Within ωB97M(2) with measured sublimation enthalpies, the reaction MoI4(g) + 1/2 Si2H6(g) → Mo(s) + SiI4(g) + 3/2 H2(g) (remark: the same calculation in ωB97M-V missed its lab check) is found to have a reaction enthalpy at 298 K of -2.32 eV.
the reaction Ni(Me-amd)2(g) + 2 SiH3N(CH3)2(g) → NiSi2(s) + 2 CH3NC(CH3)NCH2(g) + 2 CH3NCH2(g) + 5 H2(g) (Me-amd: N,N'-dimethylacetamidinate) was studied in ωB97M-V with measured sublimation enthalpies and rev-vdW-DF2's formation energy of the solid (remark: this method missed its lab check), where its reaction enthalpy at 298 K equals 2.86 eV.
Within CCSD(T) with measured sublimation enthalpies and rev-vdW-DF2's formation energy of the solid, the reaction NbF$_{5}$(g) + 13/2 SiH$_{3}$Cl(g) → NbSi$_{2}$(s) + 5/4 SiF$_{4}$(g) + 13/4 SiH$_{2}$Cl$_{2}$(g) + 13/2 H$_{2}$(g) is found to have a reaction enthalpy at 298 K of -5.67 eV.
Within ωB97M-V with measured sublimation enthalpies, the reaction IrH(PF3)4(g) + 5/2 (CH3)2NNH2(g) → Ir(s) + 2 HN(CH3)2(g) + 4 PF3(g) + HCN(g) + 2 NH3(g) (remark: this method missed its lab check) is found to have a reaction enthalpy at 298 K of 0.44 eV.
Within ωB97M-V with measured sublimation enthalpies, the reaction Rh(hfac)(CO)2(g) + 5/2 chd(g) → Rh(s) + 5/2 C6H6(g) + 2 CF3CHO(g) + 2 CO(g) + CH4(g) (chd: 1,3-cyclohexadiene, hfac: hexafluoroacetylacetonate) (remark: this method missed its lab check) is found to have a reaction enthalpy at 298 K of -0.74 eV.
Within ωB97M-V with measured sublimation enthalpies, the reaction Ru(PhEt)(chd)(g) + 8 O2(g) → Ru(s) + C6H6(g) + 8 CO2(g) + 6 H2(g) (PhEt: ethylbenzene, chd: 1,3-cyclohexadiene) (remark: this method missed its lab check) is found to have a reaction enthalpy at 298 K of -33.32 eV.
the overall reaction Mo(CO)6(g) + (2/3) Si3H8(g) = MoSi2(s) + 6 CO(g) + (8/3) H2(g) was studied in CCSD(T) with measured sublimation enthalpies and rev-vdW-DF2's formation energy of the solid, where its reaction enthalpy at 298 K equals 0.41 eV.